DFT results

We ran HSE on near-interface V_N, Si₃N₄ on the polar faces of Al₀.₂₅Ga₀.₇₅N (5.0 Å into amorphous Si₃N₄ from interface 1 (metal-polar Al₀.₂₅Ga₀.₇₅N(0001)/Si₃N₄), site bonded to 3 Si) (remark: one site in one model; the carrier is trapped on other atoms nearby; this method missed its lab check) and found that its Fermi-contact term A_iso for N-14, atom of highest spin density, q = +2 is 24.8 MHz.